{"compound": "rhombohedral AlLaO3", "space_group": "No. 167", "system": "nitrogen–silicon defect pair (N_O–Si_Al), energetically preferred configuration in each charge state", "method": "DFT-r2SCAN", "remark": "rough, as the host's stress is far from linear; not checked against measurements", "relaxation volume in charge state 0 [Å3]": -2.8, "dE_f/dε for biaxial strain in the (001) plane, tension positive, q = 0 [meV/%]": 67, "rate of change of the formation energy with uniaxial-stress tensile strain along [100], q = 0, lowest value over orientations [meV/%]": -2, "maximum ∂E_form/∂ε over orientations, uniaxial tension along [100] with lateral relaxation, charge state 0 [meV/%]": 47}
{"compound": "low quartz (SiO2)", "system": "bismuth-for-silicon substitution, charge 0, spin 1/2, about C1 symmetry, nucleus: Bi with 4 O at 2.02 to 2.11 Å, part of the defect, 2.11 Å from the atom with the most spin", "method": "DD-PBE0 on HSE06 geometries", "Voronoi spin population of the atom [electrons]": 0.230}
{"compound": "MgO", "space_group": "Fm-3m", "system": "Na on Mg's site next to Ti on Mg's site, in its lowest form at each charge", "method": "DFT-r2SCAN", "remark": "the supercell may bias an open shell's anisotropy; not checked against measurements", "lowest principal value of the force dipole tensor at defect charge q = 0 (positive when it dilates the crystal) [eV]": 4.9, "intermediate eigenvalue of the elastic dipole tensor in charge state 0 (positive for lattice expansion) [eV]": 6.2, "elastic dipole tensor, max. principal value (q = 0, > 0 for expansion) [eV]": 7.2}
{"compound": "a single Al adatom at a B step (with a triangular microfacet), with Mg in every second site of its edge, of Al(111)", "method": "r2SCAN+rVV10", "remark": "this method missed its lab check on barriers; the added element's arrangement is assumed", "upper-terrace surface diffusion activation energy, hop mechanism [eV]": 0.081, "E_d for hopping along the lower side of the step edge [eV]": 0.542, "downhill hopping barrier across the step, from the upper edge [eV]": 0.788, "saddle-point energy for hopping down the step relative to the terrace-diffusion saddle point [eV]": 0.747, "interlayer diffusion barrier by the exchange (push-out) mechanism, from the upper step edge [eV]": 0.026, "step-edge (Ehrlich–Schwoebel) barrier for interlayer exchange, descent saddle minus terrace saddle [eV]": -0.015}
{"compound": "hydroxylated tetragonal SrTiO3(001), SrO termination, with 3.3 and 3.3 nm⁻² of two-Sr-bridging and lattice OH, respectively", "system": "etch step *Ti + *OH + HF(g) + NH3(g) → *Ti-F + H2O(g) + NH3(g) (HF turning OH into H2O, with NH3 as the proton's relay, with its F going to Ti), 1.21 nm² slab cell", "method": "rev-vdW-DF2//r2SCAN+rVV10", "remark": "not checked against measurements; a better way to the gas may need less; the surface is metastable, as it has a lower form", "total desorption energy of both gaseous products [eV]": 1.32}
{"compound": "N2H4* → NH2NH* + H* on Ir(111) precovered with 2.9 PF3/nm²", "system": "slab cell with a surface area of 1.03 nm²", "method": "harmonic transition-state theory on rev-vdW-DF2", "remark": "this method missed its lab check on clean surfaces' barriers", "log10 k_f(200 °C) in s⁻¹": 6.2, "log10 k_f(300 °C) in s⁻¹": 7.3, "log10 k_f(400 °C) in s⁻¹": 8.1, "log10 of the reverse rate coefficient in s⁻¹ per surface site at 300 °C, for unit coverages of the reacting species": 4.8}
{"compound": "a-InZnO (In:Zn = 1:5)", "system": "O atom (bonded to 4 Zn; 3.15 Å from the defect) at an O vacancy (charge 0; the missing O was bonded to 4 Zn; nearest metals Zn at 1.7 Å, Zn at 1.8 Å, Zn at 1.9 Å, Zn at 2.1 Å and Zn at 3.2 Å)", "method": "DFT-r2SCAN", "remark": "not checked against measurements; a learned potential made the glass; it may ionize in a larger cell; with the core hole its sign may differ", "O 1s BE shift (initial state only) vs. mean O BE of the defect-free film [eV]": -0.12, "initial-state ΔBE(O 1s) vs. the same atom without the defect [eV]": 0.06}
{"compound": "Pd2Si", "space_group": "No. 189", "system": "interstitial gold (Au_i) diffusion", "method": "PBEsol on r2SCAN geometries", "remark": "not checked against measurements; the whole cell distorts, so it may depend on the cell's size", "migration barrier within the (001) plane [eV]": 3.61, "upper bound on the migration barrier for three-dimensional diffusion [eV]": 3.72, "highest saddle-point energy along the Au diffusion path relative to bulk Au [eV]": 4.49}